* HfSn$_{5}$O$_{6}$ (hafnium tin oxide) in P-6: PBEsol formation energy -1.47 eV/atom